Computed values

1. a-InGaZnO₄, Ga atom (bonded to 4 O; 3.47 Å from the defect) at an O vacancy holding one H (charge +1; as H on metal; the missing O was bonded to 3 In and 1 Ga; nearest metals In at 2.2 Å, Ga at 2.3 Å, In at 2.3 Å, In at 2.7 Å and Ga at 3.6 Å): LAK on r²SCAN geometries (remark: such values missed their lab check; a learned potential made the glass) nuclear quadrupole coupling constant C_Q of ⁷¹Ga 6.2 MHz